Simulation summary

DFT (r2SCAN) predicts that a boron-on-carbon substitution in rhombohedral AlTi3C (No. 166) (sublattice concentration 1/7) has a density of states within about 0.4 eV of the Fermi level of 0.604 states/eV per atom.

DFT (PBE) predicts that Al3Ga2As3Sb2 (R3m) has a formation energy of -0.29 eV/atom.